Relaxed structures from a DFT study of a Ga dangling bond (backed by three N) near the interface of HfO2 on GaN(0001)

They can include metastable forms and reference structures, such as a clean host or a free molecule. Learned potentials proposed many of the starting structures, and made any amorphous part.

A reaction's end (Ga75H5Hf36N75O74, net moment 1 μB), relaxed in r2SCAN:
265
Lattice="11.4785 0 0 -0.4415 11.47 0 0.3635 -0.1144 23.3649" pbc="T T T"
N 6.719 0.419 0.072
N 8.943 2.6 0.058
N 5.778 3.373 0.072
N 2.566 3.972 0.114
N 10.976 4.728 0.134
N 4.896 6.37 0.102
N 1.836 7.028 0.13
N 10.255 7.875 0.086
N 1 10.252 0.1
N 0.568 1.586 0.158
N 7.002 8.633 0.202
N 4.167 9.342 0.207
N 8.013 5.635 0.255
N 9.328 10.924 0.312
N 3.668 0.973 0.36
Ga 4.368 4.561 0.716
Ga 0.557 8.431 0.695
Ga 8.819 9.075 0.71
Ga 8.483 0.843 0.77
Ga 10.728 2.91 0.793
Ga 7.547 3.784 0.769
Ga 1.259 5.263 0.789
Ga 9.838 6.111 0.815
Ga 5.842 10.078 0.835
Ga 2.8 10.59 0.759
Ga 5.394 1.621 0.863
Ga 2.242 2.196 0.884
Ga 6.632 6.855 0.932
Ga 3.559 7.6 0.876
Ga -0.339 11.384 0.969
N 8.466 0.755 2.739
N 7.573 3.806 2.741
N 4.44 4.562 2.711
N 0.51 8.386 2.695
N 8.881 9.128 2.713
N 5.377 1.532 2.795
N 2.262 2.248 2.82
N 10.674 2.995 2.769
N 1.352 5.31 2.751
N 9.775 6.095 2.769
N 6.663 6.846 2.836
N 3.574 7.61 2.804
N 5.824 9.967 2.789
N 2.726 10.658 2.751
N -0.379 11.409 2.866
Ga 6.711 0.265 3.418
Ga 3.605 0.972 3.395
Ga 8.901 2.527 3.398
Ga 5.795 3.326 3.387
Ga 2.69 4.049 3.392
Ga 11.08 4.791 3.401
Ga 8.019 5.577 3.416
Ga 4.885 6.321 3.412
Ga 1.791 7.096 3.386
Ga 10.222 7.887 3.373
Ga 7.13 8.656 3.4
Ga 4.054 9.408 3.391
Ga 0.974 10.132 3.412
Ga 9.306 10.905 3.398
Ga 0.497 1.74 3.452
N 3.596 0.98 5.346
N 5.802 3.295 5.343
N 1.801 7.096 5.349
N 10.21 7.872 5.345
N 6.698 0.226 5.362
N 0.489 1.747 5.394
N 8.896 2.513 5.363
N 2.698 4.051 5.353
N 11.084 4.801 5.367
N 8.01 5.574 5.367
N 4.904 6.334 5.355
N 7.128 8.632 5.36
N 4.038 9.388 5.35
N 0.939 10.145 5.366
N 9.319 10.914 5.355
Ga 8.459 0.725 6.004
Ga 5.366 1.497 5.96
Ga 2.268 2.256 5.974
Ga 10.652 3.027 6.031
Ga 7.572 3.788 5.991
Ga 4.468 4.555 5.981
Ga 1.368 5.316 6.001
Ga 9.774 6.091 6.002
Ga 6.671 6.846 5.984
Ga 3.571 7.603 5.974
Ga 0.487 8.368 6.009
Ga 8.891 9.139 6.011
Ga 5.801 9.906 5.984
Ga 2.708 10.664 5.971
Ga 11.085 11.424 5.994
N 5.376 1.472 7.903
N 2.268 2.253 7.921
N 7.581 3.775 7.945
N 4.478 4.549 7.926
N 6.663 6.836 7.941
N 3.562 7.587 7.931
N 5.786 9.889 7.939
N 2.689 10.666 7.912
N 11.52 -0.03 7.952
N 8.459 0.707 7.959
N 10.659 3.028 8.008
N 1.368 5.311 7.97
N 9.765 6.088 7.968
N 0.477 8.366 7.971
N 8.891 9.145 7.974
Ga 3.605 0.979 8.521
Ga 5.798 3.255 8.525
Ga 2.719 4.029 8.545
Ga 3.998 9.378 8.528
Ga 6.69 0.199 8.572
Ga 0.524 1.735 8.598
Ga 8.884 2.48 8.596
Ga 11.082 4.831 8.635
Ga 7.993 5.572 8.58
Ga 4.893 6.332 8.586
Ga 1.805 7.098 8.603
Ga 10.189 7.863 8.641
Ga 7.119 8.618 8.575
Ga 0.925 10.168 8.562
Ga 9.338 10.923 8.647
N 3.628 0.982 10.443
N 6.699 0.16 10.533
N 5.806 3.225 10.45
N 2.757 4.016 10.485
N 7.969 5.561 10.532
N 7.107 8.611 10.521
N 3.954 9.369 10.462
N 0.915 10.184 10.5
N 0.557 1.748 10.579
N 8.884 2.449 10.571
N 11.085 4.845 10.646
N 4.865 6.33 10.558
N 1.776 7.092 10.588
N 10.173 7.864 10.613
N 9.357 10.933 10.626
Ga 7.538 3.755 11.046
Ga 5.726 9.849 11.049
Ga 5.382 1.458 11.133
Ga 2.368 2.245 11.13
Ga 10.665 3.016 11.071
Ga 4.524 4.501 11.127
Ga 1.452 5.254 11.138
Ga 0.457 8.435 11.128
Ga 2.693 10.697 11.08
Ga 6.648 6.851 11.151
Ga 3.544 7.626 11.193
Ga 11.569 -0.037 11.271
Ga 8.418 0.648 11.266
Ga 9.683 6.101 11.312
Ga 8.848 9.151 11.254
O 5.308 9.573 12.85
O 5.347 1.261 12.928
O 10.64 2.876 12.941
O 7.524 3.68 12.911
O 2.03 5.228 12.948
O 2.513 11.034 12.864
O 2.531 2.382 13.027
O 4.841 4.226 12.954
O 6.432 6.858 13.006
O 0.636 8.636 12.998
O 8.662 9.397 13.05
O 0.344 0.087 13.138
O 9.226 6.238 13.09
O 3.351 7.749 13.087
O 8.316 0.753 13.189
H 5.872 10.269 13.339
H 8.055 8.737 13.403
Hf 8.886 2.558 13.918
Hf 1.506 7.026 13.887
Hf 0.717 1.929 13.99
Hf 6.502 5.077 14.11
Hf 3.942 0.861 14.171
Hf 5.094 7.943 14.226
Hf 3.349 4.346 14.326
Hf 1.265 10.19 14.339
O 4.722 5.978 14.652
O 11.417 5.96 14.685
O 6.699 9.103 14.939
Hf 9.429 6.21 15.037
Hf 7.086 11.274 14.959
O 8.822 4.191 15.086
O 3.149 10.47 15.148
O 1.888 0.807 15.175
O 1.505 3.404 15.213
O 10.501 1.869 15.369
O 2.413 5.912 15.418
O 3.987 2.584 15.458
O 1.48 8.272 15.473
O 5.606 0.518 15.602
O 7.415 6.459 15.615
O 7.885 1.816 15.678
O 6.087 4.13 15.828
O -0.093 10.161 15.823
O 8.689 10.652 16.026
O 4.282 8.385 16.153
Hf 0.691 4.933 16.327
O 9.692 7.938 16.256
Hf 7.783 8.775 16.606
Hf 10.826 0.204 16.704
Hf 5.995 2.291 16.784
Hf 4.251 10.437 16.83
O 9.99 5.24 16.856
Hf 2.543 2.25 17.049
Hf 9.319 3.123 16.954
Hf 2.962 7.13 17.007
O 6.317 10.277 17.085
Hf -0.002 8.599 17.203
O 4.642 5.871 17.323
O 2.43 4.374 17.372
Hf 6.667 5.508 17.456
O 0.706 6.586 17.514
O 0.91 1.205 17.614
O 11.402 3.576 17.593
O 3.593 0.537 17.704
O 7.53 3.495 17.693
O 2.034 8.897 17.883
O 6.827 7.557 17.953
O 9.836 1.437 18.063
O 4.429 2.857 18.117
O 10.694 10.229 18.223
O 6.149 0.955 18.397
O 8.22 9.562 18.659
Hf 3.811 4.757 18.824
Hf 10.404 5.663 18.843
O 8.429 5.876 18.78
O 4.473 9.839 18.806
O 3.062 6.736 19.078
O 10.469 7.689 19.124
Hf 11.541 2.297 19.21
Hf 6.422 10.592 19.159
O 2.146 2.789 19.345
O 5.852 4.889 19.276
O 10.062 3.758 19.611
Hf 4.329 1.139 19.651
Hf 7.926 7.636 19.722
Hf 2.884 8.959 19.701
Hf 9.667 10.504 19.943
O 11.418 0.598 20.335
O 2.398 10.764 20.342
O 8.369 0.19 20.422
O 6.461 8.97 20.465
O 5.535 2.522 20.709
O 5.72 0.062 20.751
O 1.346 5.165 20.75
O 1.375 7.949 20.846
O 3.89 4.727 20.976
O 9.061 8.779 21.011
O 10.051 5.932 21.053
O 4.021 7.944 21.106
Hf 6.142 4.436 21.184
O 6.903 6.484 21.175
O 11.189 9.888 21.23
O 2.951 1.516 21.337
O 11.66 2.898 21.284
O 7.924 3.448 21.26
Hf 10.862 7.856 21.291
Hf 2.132 3.379 21.44
Hf 2.638 6.475 21.42
Hf 7.094 1.358 21.494
Hf 1.461 -0.038 21.614
Hf 9.974 3.961 21.654
Hf 5.79 8.039 22.057
H 8.27 5.767 22.63
H 3.988 0.965 22.707
H 9.793 10.811 22.665

A reaction's end (Ga75H5Hf36N75O74, net moment 1 μB), relaxed in HSE06:
265
Lattice="11.4785 0 0 -0.4415 11.47 0 0.3635 -0.1144 23.3649" pbc="T T T"
N 6.721 0.43 0.071
N 8.95 2.608 0.067
N 5.776 3.394 0.067
N 2.565 3.986 0.108
N 10.974 4.728 0.136
N 4.888 6.398 0.117
N 10.254 7.879 0.089
N 0.998 10.259 0.109
N 0.577 1.598 0.167
N 1.835 7.031 0.154
N 7.004 8.644 0.205
N 4.167 9.353 0.212
N 8.009 5.645 0.262
N 9.332 10.933 0.323
N 3.669 0.986 0.362
Ga 4.371 4.58 0.724
Ga 0.553 8.437 0.712
Ga 8.822 9.084 0.729
Ga 8.486 0.852 0.784
Ga 10.731 2.916 0.813
Ga 7.548 3.795 0.776
Ga 1.255 5.264 0.807
Ga 9.834 6.114 0.823
Ga 5.843 10.087 0.849
Ga 2.799 10.604 0.773
Ga 5.394 1.638 0.864
Ga 2.247 2.207 0.899
Ga 6.635 6.866 0.948
Ga 3.555 7.616 0.905
Ga -0.335 11.398 0.982
N 8.467 0.766 2.748
N 7.574 3.818 2.746
N 4.442 4.579 2.717
N 0.511 8.397 2.709
N 8.882 9.139 2.725
N 5.379 1.546 2.796
N 2.268 2.261 2.829
N 10.676 3.004 2.78
N 1.353 5.319 2.763
N 9.776 6.105 2.775
N 6.664 6.861 2.849
N 3.576 7.625 2.825
N 5.825 9.98 2.797
N 2.729 10.671 2.759
N -0.375 11.42 2.878
Ga 6.711 0.279 3.429
Ga 3.61 0.983 3.408
Ga 8.9 2.539 3.408
Ga 5.796 3.339 3.394
Ga 2.695 4.062 3.405
Ga 11.081 4.802 3.412
Ga 8.019 5.59 3.428
Ga 4.888 6.337 3.433
Ga 1.793 7.107 3.403
Ga 10.222 7.897 3.386
Ga 7.13 8.669 3.416
Ga 4.056 9.423 3.411
Ga 0.98 10.144 3.427
Ga 9.309 10.916 3.413
Ga 0.502 1.752 3.463
N 6.7 0.239 5.373
N 3.601 0.989 5.36
N 0.496 1.759 5.403
N 8.896 2.526 5.372
N 5.803 3.309 5.35
N 2.704 4.063 5.363
N 11.088 4.814 5.375
N 8.009 5.591 5.38
N 4.909 6.352 5.379
N 1.811 7.11 5.366
N 10.212 7.884 5.359
N 7.129 8.649 5.376
N 4.045 9.405 5.367
N 0.951 10.158 5.382
N 9.322 10.925 5.372
Ga 8.459 0.739 6.015
Ga 5.37 1.512 5.973
Ga 2.273 2.268 5.983
Ga 10.655 3.039 6.035
Ga 7.572 3.803 5.997
Ga 4.472 4.57 5.992
Ga 1.373 5.329 6.009
Ga 9.777 6.1 6.009
Ga 6.677 6.867 6.009
Ga 3.579 7.627 6.001
Ga 0.493 8.38 6.015
Ga 8.889 9.148 6.028
Ga 5.805 9.922 6.003
Ga 2.72 10.674 5.998
Ga 11.092 11.436 5.998
N 5.379 1.49 7.918
N 2.273 2.265 7.932
N 4.482 4.566 7.938
N 2.71 10.672 7.95
N 11.53 -0.02 7.96
N 8.457 0.722 7.977
N 10.662 3.038 8.014
N 7.579 3.795 7.954
N 1.374 5.327 7.981
N 9.771 6.092 7.977
N 6.671 6.869 7.979
N 3.575 7.624 7.968
N 0.484 8.377 7.98
N 8.885 9.152 8.007
N 5.794 9.911 7.96
Ga 3.612 0.997 8.535
Ga 5.801 3.272 8.536
Ga 2.721 4.044 8.548
Ga 6.682 0.213 8.597
Ga 0.527 1.748 8.598
Ga 8.884 2.502 8.591
Ga 11.089 4.836 8.643
Ga 7.999 5.587 8.589
Ga 4.897 6.348 8.593
Ga 1.817 7.112 8.607
Ga 10.202 7.862 8.628
Ga 7.104 8.655 8.625
Ga 4.035 9.406 8.601
Ga 0.935 10.176 8.565
Ga 9.347 10.939 8.63
N 3.631 1 10.462
N 5.809 3.251 10.466
N 2.757 4.029 10.491
N 7.975 5.577 10.546
N 0.924 10.185 10.506
N 6.687 0.193 10.553
N 0.557 1.752 10.585
N 8.88 2.466 10.573
N 4.872 6.348 10.566
N 1.796 7.107 10.6
N 10.19 7.855 10.616
N 7.091 8.675 10.618
N 4.023 9.413 10.566
N 9.365 10.934 10.636
N 11.096 4.843 10.666
Ga 2.363 2.261 11.125
Ga 10.662 3.016 11.079
Ga 7.541 3.773 11.064
Ga 4.518 4.521 11.122
Ga 1.459 5.269 11.143
Ga 6.653 6.869 11.141
Ga 0.477 8.434 11.128
Ga 8.873 9.143 11.127
Ga 2.695 10.714 11.084
Ga 8.415 0.67 11.205
Ga 5.379 1.493 11.156
Ga 3.561 7.648 11.189
Ga 11.587 -0.025 11.262
Ga 9.696 6.089 11.324
Ga 5.74 9.952 11.31
O 10.574 2.769 12.934
O 7.511 3.662 12.942
O 2.468 11.032 12.868
O 5.329 1.292 12.959
O 2.494 2.365 13.029
O 4.809 4.232 12.954
O 2.076 5.255 12.955
O 6.421 6.906 12.99
O 0.623 8.623 13.008
O 9.226 6.201 13.1
O 3.395 7.859 13.083
O 8.93 9.201 13.111
O 0.263 0.036 13.153
O 8.283 0.583 13.153
O 5.605 9.93 13.182
H 9.463 9.885 13.542
H 8.163 8.955 13.706
Hf 8.807 2.453 13.921
Hf 1.537 7.03 13.884
Hf 0.682 1.923 13.987
Hf 6.443 5.107 14.083
Hf 3.887 0.851 14.155
Hf 5.136 8.046 14.175
Hf 3.353 4.346 14.346
Hf 1.236 10.184 14.346
O 4.715 6.044 14.617
O 11.447 5.979 14.695
Hf 6.857 11.121 14.752
O 6.987 8.96 14.868
Hf 9.445 6.142 15.032
O 8.975 4.072 15.085
O 1.833 0.789 15.16
O 1.478 3.407 15.186
O 3.077 10.474 15.174
O 10.458 1.824 15.373
O 2.425 5.907 15.423
O 3.948 2.544 15.47
O 1.489 8.272 15.473
O 5.522 0.448 15.557
O 7.744 1.686 15.554
O 7.449 6.297 15.586
O 6.028 4.096 15.772
O 11.312 10.117 15.787
O 8.589 10.715 15.859
O 4.331 8.405 16.086
O 9.697 7.913 16.244
Hf 0.713 4.935 16.335
Hf 10.767 0.174 16.679
Hf 5.99 2.252 16.712
Hf 7.861 8.823 16.66
Hf 4.183 10.426 16.848
Hf 9.381 3.12 16.933
O 10.014 5.233 16.881
Hf 3.007 7.144 16.975
O 6.263 10.207 17
Hf 2.512 2.228 17.07
Hf 0.02 8.569 17.195
O 4.664 5.864 17.302
O 2.446 4.348 17.361
Hf 6.681 5.465 17.42
O 0.753 6.589 17.496
O 0.869 1.162 17.584
O 7.538 3.461 17.591
O 11.424 3.536 17.567
O 3.546 0.525 17.733
O 6.879 7.524 17.898
O 2.077 8.908 17.851
O 9.815 1.411 18.043
O 4.429 2.835 18.118
O 10.643 10.192 18.187
O 6.109 0.897 18.323
O 8.19 9.581 18.647
Hf 3.833 4.758 18.806
O 8.425 5.851 18.804
O 4.466 9.794 18.799
Hf 10.389 5.66 18.867
O 3.085 6.735 19.04
O 10.536 7.673 19.107
Hf 6.384 10.574 19.129
Hf 11.533 2.256 19.198
O 2.123 2.736 19.323
O 5.871 4.863 19.252
Hf 4.331 1.159 19.632
O 10.081 3.738 19.602
Hf 7.862 7.606 19.733
Hf 2.881 8.906 19.707
Hf 9.66 10.48 19.938
O 11.415 0.561 20.321
O 8.363 0.16 20.409
O 6.433 8.943 20.45
O 2.382 10.695 20.368
O 5.73 0.056 20.708
O 5.564 2.5 20.691
O 1.389 5.128 20.772
O 1.386 7.894 20.859
O 3.917 4.701 20.956
O 10.079 5.909 21.048
O 9.057 8.729 20.956
O 4.017 7.908 21.117
Hf 6.157 4.406 21.168
O 6.881 6.469 21.184
O 11.17 9.865 21.237
O 2.96 1.485 21.314
O 11.662 2.865 21.274
O 7.939 3.414 21.258
Hf 10.867 7.838 21.294
Hf 2.131 3.348 21.447
Hf 7.108 1.332 21.485
Hf 2.658 6.441 21.472
Hf 1.466 -0.073 21.614
Hf 9.992 3.932 21.662
Hf 5.776 8.043 22.089
H 8.267 5.773 22.64
H 3.979 0.974 22.711
H 9.8 10.819 22.68

A reaction's end (Ga75H5Hf36N75O74, net moment 1 μB), relaxed in HSE06:
265
Lattice="11.4785 0 0 -0.4415 11.47 0 0.3635 -0.1144 23.3649" pbc="T T T"
N 6.727 0.427 0.091
N 8.943 2.607 0.091
N 5.775 3.393 0.09
N 2.569 3.987 0.131
N 4.893 6.396 0.134
N 10.26 7.877 0.107
N 1.001 10.263 0.122
N 0.579 1.603 0.181
N 10.973 4.731 0.168
N 1.848 7.037 0.164
N 7.009 8.64 0.217
N 4.172 9.353 0.222
N 8.011 5.644 0.277
N 9.336 10.934 0.334
N 3.666 0.99 0.353
Ga 4.37 4.581 0.729
Ga 0.561 8.437 0.706
Ga 8.831 9.081 0.723
Ga 8.49 0.851 0.793
Ga 10.729 2.919 0.814
Ga 7.547 3.795 0.783
Ga 1.26 5.273 0.805
Ga 9.836 6.119 0.832
Ga 5.846 10.083 0.846
Ga 2.803 10.605 0.762
Ga 5.393 1.636 0.862
Ga 2.251 2.214 0.901
Ga 3.561 7.62 0.903
Ga 6.636 6.865 0.953
Ga -0.328 11.397 0.983
N 4.445 4.581 2.728
N 0.517 8.399 2.715
N 8.887 9.14 2.729
N 8.472 0.766 2.759
N 5.381 1.546 2.798
N 2.272 2.262 2.836
N 10.68 3.006 2.789
N 7.576 3.821 2.758
N 1.358 5.324 2.771
N 9.778 6.107 2.788
N 3.582 7.628 2.829
N 5.83 9.98 2.801
N 2.736 10.674 2.759
N 6.668 6.861 2.856
N -0.371 11.422 2.883
Ga 6.713 0.279 3.424
Ga 3.613 0.984 3.405
Ga 8.905 2.541 3.405
Ga 5.797 3.34 3.391
Ga 2.697 4.065 3.402
Ga 11.086 4.804 3.408
Ga 8.022 5.592 3.429
Ga 4.89 6.339 3.431
Ga 1.8 7.11 3.399
Ga 10.229 7.9 3.382
Ga 7.136 8.671 3.41
Ga 4.061 9.425 3.404
Ga 0.987 10.146 3.419
Ga 9.314 10.916 3.409
Ga 0.507 1.753 3.459
N 5.805 3.311 5.348
N 6.703 0.241 5.369
N 3.605 0.992 5.358
N 0.501 1.763 5.401
N 8.901 2.53 5.371
N 2.708 4.065 5.364
N 11.094 4.818 5.375
N 8.013 5.594 5.382
N 4.912 6.355 5.378
N 1.817 7.113 5.366
N 10.218 7.888 5.359
N 7.135 8.651 5.372
N 4.05 9.407 5.364
N 0.957 10.161 5.378
N 9.328 10.927 5.369
Ga 8.463 0.742 6.003
Ga 5.373 1.514 5.965
Ga 2.279 2.271 5.978
Ga 10.661 3.043 6.025
Ga 7.574 3.805 5.989
Ga 4.476 4.573 5.988
Ga 1.379 5.332 6.003
Ga 9.783 6.103 6.002
Ga 6.679 6.871 6.001
Ga 3.584 7.629 5.997
Ga 0.5 8.383 6.008
Ga 8.894 9.151 6.019
Ga 5.81 9.923 5.996
Ga 2.726 10.677 5.99
Ga 11.099 11.438 5.987
N 11.539 -0.017 7.944
N 5.382 1.493 7.906
N 2.28 2.268 7.926
N 7.581 3.797 7.942
N 4.488 4.571 7.932
N 2.717 10.675 7.939
N 8.464 0.726 7.958
N 10.67 3.044 7.999
N 1.383 5.33 7.971
N 9.777 6.095 7.968
N 6.673 6.872 7.965
N 3.581 7.624 7.961
N 0.492 8.38 7.97
N 8.892 9.154 7.992
N 5.802 9.91 7.95
Ga 3.618 0.998 8.531
Ga 5.802 3.273 8.53
Ga 2.729 4.047 8.545
Ga 6.688 0.218 8.577
Ga 0.533 1.751 8.586
Ga 8.89 2.508 8.572
Ga 11.1 4.84 8.629
Ga 7.999 5.591 8.572
Ga 4.904 6.35 8.596
Ga 1.823 7.115 8.601
Ga 10.209 7.868 8.616
Ga 7.113 8.653 8.616
Ga 4.04 9.408 8.591
Ga 0.943 10.181 8.554
Ga 9.354 10.943 8.61
N 6.696 0.199 10.52
N 3.637 1 10.454
N 8.889 2.482 10.54
N 5.805 3.25 10.454
N 2.764 4.032 10.482
N 7.973 5.581 10.516
N 4.026 9.412 10.545
N 0.931 10.193 10.489
N 0.559 1.759 10.562
N 11.111 4.847 10.635
N 4.879 6.35 10.564
N 1.799 7.111 10.584
N 10.199 7.864 10.593
N 7.11 8.665 10.597
N 9.373 10.944 10.596
Ga 7.54 3.78 11.04
Ga 2.366 2.261 11.119
Ga 10.667 3.024 11.069
Ga 4.523 4.522 11.134
Ga 1.472 5.273 11.141
Ga 0.485 8.445 11.117
Ga 8.885 9.155 11.125
Ga 2.703 10.715 11.085
Ga 11.592 -0.017 11.245
Ga 8.425 0.685 11.17
Ga 5.387 1.488 11.155
Ga 6.664 6.867 11.163
Ga 3.565 7.651 11.191
Ga 9.702 6.086 11.282
Ga 5.757 9.948 11.269
O 10.579 2.787 12.915
O 7.483 3.659 12.896
O 2.064 5.276 12.947
O 2.453 11.028 12.861
O 5.343 1.253 12.952
O 2.471 2.356 13.003
O 4.795 4.221 12.957
O 9.256 6.17 13.034
O 6.419 6.875 13.001
O 0.613 8.633 12.986
O 0.234 0.033 13.133
O 8.286 0.629 13.08
O 3.385 7.867 13.068
O 8.948 9.408 13.082
O 5.639 9.919 13.11
H 9.657 10.01 13.374
H 8.92 8.614 13.742
Hf 8.794 2.484 13.906
Hf 1.528 7.053 13.893
Hf 0.678 1.926 13.976
Hf 6.476 5.072 14.122
Hf 3.901 0.816 14.164
Hf 5.121 8.015 14.194
Hf 3.36 4.357 14.363
Hf 1.225 10.188 14.363
O 4.716 6.021 14.625
Hf 6.852 11.083 14.621
O 11.422 6.039 14.675
O 8.832 4.121 15.044
Hf 9.408 6.305 14.992
O 6.719 9.033 15.001
O 1.849 0.795 15.143
O 1.448 3.424 15.15
O 3.082 10.454 15.163
O 10.436 1.863 15.358
O 3.942 2.512 15.44
O 2.409 5.932 15.409
O 7.719 1.69 15.502
O 1.435 8.309 15.471
O 5.55 0.378 15.557
O 7.399 6.313 15.612
O 5.972 4.073 15.789
O 11.286 10.169 15.787
O 8.534 10.707 15.848
O 4.262 8.356 16.12
Hf 0.677 4.956 16.29
O 9.741 7.907 16.457
Hf 7.835 8.807 16.628
Hf 10.692 0.195 16.688
Hf 6.019 2.209 16.715
O 9.975 5.272 16.806
Hf 9.352 3.182 16.875
Hf 4.197 10.351 16.861
Hf 2.532 2.197 17.032
Hf 2.971 7.089 17.036
Hf 0.017 8.603 17.205
O 6.239 10.152 17.152
O 2.452 4.322 17.285
O 4.63 5.846 17.34
Hf 6.652 5.471 17.431
O 0.834 1.243 17.548
O 0.765 6.584 17.484
O 7.524 3.456 17.577
O 11.355 3.648 17.612
O 3.543 0.491 17.718
O 6.87 7.51 17.925
O 2.121 8.886 17.876
O 9.788 1.474 18.02
O 4.393 2.777 18.124
O 10.66 10.24 18.197
O 6.145 0.918 18.365
O 8.231 9.551 18.661
Hf 3.795 4.674 18.811
Hf 10.386 5.645 18.818
O 8.423 5.83 18.787
O 4.435 9.896 18.879
O 3.041 6.667 19.11
Hf 11.507 2.299 19.193
O 10.582 7.651 19.152
Hf 6.422 10.555 19.157
O 5.84 4.809 19.254
O 2.045 2.909 19.35
Hf 4.373 1.055 19.633
O 10.072 3.769 19.641
Hf 7.899 7.589 19.727
Hf 2.882 8.917 19.739
Hf 9.674 10.471 19.951
O 11.439 0.569 20.291
O 8.398 0.163 20.425
O 2.389 10.711 20.388
O 6.461 8.923 20.452
O 5.563 2.465 20.717
O 5.769 0.03 20.759
O 1.295 5.172 20.923
O 1.406 7.934 20.896
O 3.873 4.677 20.96
O 9.072 8.725 20.978
O 10.019 5.929 21.061
O 4.038 7.918 21.121
Hf 6.142 4.376 21.157
O 6.872 6.448 21.178
O 2.938 1.504 21.27
O 11.624 2.846 21.301
O 7.934 3.414 21.276
Hf 10.88 7.819 21.288
O 11.175 9.872 21.256
Hf 7.131 1.328 21.498
Hf 2.09 3.357 21.452
Hf 2.665 6.437 21.458
Hf 1.454 -0.05 21.605
Hf 9.983 3.964 21.67
Hf 5.795 8.022 22.075
H 3.978 0.987 22.702
H 8.267 5.769 22.653
H 9.806 10.818 22.691
